1. electron attachment to an isolated V(SiH3)Cl3 molecule with dissociation into neutral VCl3 and the SiH3⁻ anion: r2SCAN-D4//ωB97X-D3(BJ) (remark: not checked against measurements) thermodynamic threshold (T = 0 K) 0.23 eV
2. gallium arsenide (GaAs), Li in an interstitial position, charge +1: HSE06 hybrid DFT isotropic on-site force constant of Li 3.3 eV/Å²
3. Ga-site Si near the a-HfO2/a-InGaZnO4 interface, 2.8 Å into the amorphous InGaZnO4 from interface 1: HISS (remark: one site in one model; shallow levels aren't counted) lowest-formation-energy charge state across the whole amorphous InGaZnO4 band gap 1 e
4. decomposition of surface-bound CH2C(C)CHO to surface-bound CH2C(C)CO and hydrogen adatom on Ru(10-15): harmonic transition-state theory on r2SCAN+rVV10//rev-vdW-DF2 (remark: the same calculation in rev-vdW-DF2 missed its lab check on barriers) log10 of the forward rate constant in s⁻¹ at 200 °C 9.6, log10 of the forward rate constant in s⁻¹ at 300 °C 10.2, log10 of the forward rate constant in s⁻¹ at 400 °C 10.6, log10 of the reverse reaction rate per site in s⁻¹ at unit coverages and 300 °C 6.8
5. (0001) surface of β-Si3N4 terminated by NH2 (6.0 nm⁻²) and NH (6.0 nm⁻²), etch step (*N)2(*NH)Zr(NH2) + HCl(g) → (*N)2(*NH)ZrCl + NH3(g) (HCl replacing NH2; Zr in place of the reacting Si atom; the site also has a dative bond to *NH), 1.50 nm² cell: HSE06-D3(BJ)//r2SCAN+rVV10 with a ωB97M-V cluster correction (remark: r2SCAN+rVV10 missed its lab check on barriers; a barrierless path may exist; a higher saddle may lie on the way; the saddle covers only a later part of the step; the saddle covers only part of the step; the saddle may be that of another motion) reverse barrier height measured from the adsorbed product state 0.28 eV
6. neutral O atom interacting with a neutral Ti atom in vacuum, lowest electronic state found, classical scattering by the repulsive part of the potential, by centre-of-mass energy: scalar-relativistic Hartree-Fock (remark: not checked against measurements) diffusion cross section at 100 eV 2.02 Å², diffusion cross section at 300 eV 1.20 Å², diffusion cross section at 1000 eV 0.575 Å², diffusion cross section at 3000 eV 0.234 Å²
7. amorphous oxide with a metal composition of In:Ga:Zn = 1:3:2, Zn atom (neighbours O at 1.90, 1.96, 2.02, 2.10 and 2.13 Å; nearest metal Ga at 2.73 Å; 3.67 Å from the defect) at interstitial H (charge 0; as H on metal; nearest metals Zn at 1.6 Å, In at 2.2 Å, Ga at 2.5 Å, Ga at 3.1 Å and Ga at 3.2 Å): HSE06 on r2SCAN geometries (remark: a learned potential made the glass; the structure isn't a minimum in HSE06; the isotropic part lacks core polarization; this form is never the stable one in HSE06) isotropic ⁶⁷Zn hyperfine coupling constant -45.6 MHz, smallest-magnitude ⁶⁷Zn A-tensor principal component -33.0 MHz, ⁶⁷Zn HFC tensor principal value of intermediate magnitude -45.9 MHz, ⁶⁷Zn hyperfine principal value (largest in magnitude) -58.1 MHz
8. gaseous LaCl2I, name: dichloroiodolanthanum: binary-encounter-Bethe (BEB) theory on Hartree-Fock orbitals with an ωB97M-V threshold (remark: not checked against measurements; Hartree-Fock's electronic state may differ from DFT's) σ_ion (total, electron impact, 70 eV) 16.2 Å², σ_ion (total, electron impact, 100 eV) 15.2 Å², σ_ion (total, electron impact, 200 eV) 11.4 Å², σ_ion (total, electron impact, 500 eV) 6.43 Å², σ_ion (total, electron impact, 1000 eV) 3.83 Å²
9. bare TiN(100), ordered monolayer of the amine C8H19N (R-NH2 → RNH2*, R = octyl), 4.48 molecules per nm², 2 per cell: rev-vdW-DF2 (remark: this kind of calculation missed its lab check) molecular layer thickness, taken as the vertical distance from the uncoated surface's top atom to the layer's top atom, H not counted 10.6 angstrom
10. an extra Sb atom in organosilicate glass (SiCOH) with one methyl group to each Si, charge -1, Fermi level at mid-gap, mean over cells' lowest sites: DD-PBE0 on r2SCAN geometries (remark: not checked against measurements; the glass is a bond-switching model) solution energy relative to an isolated Sb atom 1.87 eV
11. B_i at the (113) twin in C54 TiSi2, one solute atom per 0.72 nm², with a the shortest axis and c the longest: DFT (PBEsol) (remark: not checked against measurements) ΔE_seg for the preferred segregation site, vs an interstitial site in bulk TiSi2 (<0 = bound) -0.84 eV
12. the reaction HCOOH* → HCOO* + H* on Mo(110) precovered with 1.7 PhEt per nm², 1.75 nm² cell, PhEt: ethylbenzene: RPBE//rev-vdW-DF2 (remark: the search may have missed a lower arrangement of the layer; the clean surface's cell may differ in width) ΔETS relative to the clean surface (gas-phase reference for both) 0.29 eV
13. polar orthorhombic (Pca21) HfO2 with Al on 6.25% of the cation sites and compensating vacancies on 1.56% of the O sites, (111) film at +1% biaxial strain, one quasi-random Hf30Al2O63 cell, uniform polarization reversal with oxygen crossing the cation planes, through Pbcm: r2SCAN+rVV10 mean displacement of the anion sublattice relative to the cation sublattice 0.767 angstrom, mean effective charge of an anion over its switching displacement -2.03 e
14. 180-degree domain wall lying in (010) in ferroelectric Pca21 ZrO2, with the tetragonal pattern reversed and the polar layers in register, which is locally Pbca, at +1% biaxial strain across the polar axis: r2SCAN meta-GGA (remark: not checked against measurements) γDW 13.7 mJ/m², areal energy barrier for the whole domain wall to move by one step, oxygen not leaving its cation tetrahedron 518.5 mJ/m², polarization jump across the domain wall, O kept within its cation tetrahedron 94.6 μC/cm2
15. sinoite (Si2ON2), Zr atom occupying a Si lattice site: HSE06 hybrid DFT (remark: this charge state isn't settled) Zr–O nearest-neighbour bond length for charge 0 1.92 angstrom, Zr dopant offset from the lattice site at q = 0 0.22 angstrom, Zr–O nearest-neighbour bond length for charge -2 1.93 angstrom, Zr dopant offset from the lattice site at q = -2 0.55 angstrom, Zr–O nearest-neighbour bond length for charge -3 2.03 angstrom, Zr dopant offset from the lattice site at q = -3 0.49 angstrom
16. CsCl-type AuLu, r2SCAN structure: DFT (PBEsol) average Fermi velocity 8.03 ×10⁵ m/s